Simulation summary

- ScNi4P3 (Pnma), wavelength: 633, thickness: 10: r²SCAN, from the optical spectrum plasma energy of the free electrons 2.19 eV
- orthorhombic Nd2LiS3 (Immm, No. 71): r²SCAN, from the optical spectrum plasma energy of the free electrons 3.78 eV